First-principles data

formula	space group	system	functional	surface energy [J/m²]
TaNbAu<sub>2</sub>(0 1 0) surface	Cmm2	thickness t = 8.4 Å	PET-OMat-S (machine-learned potential)	1.64